First-principles data

Task: estimate the DFT-r2SCAN result for migration of the O interstitial in tetragonal tantalum nitride (Ta$_{4}$N$_{5}$) in I4/m (remark: not checked against measurements).
Answer: migration energy E$_{m}$ along [001] excluding zero-point energy 2.01 eV and E$_{m}$ along [001] (with ZPE) 1.98 eV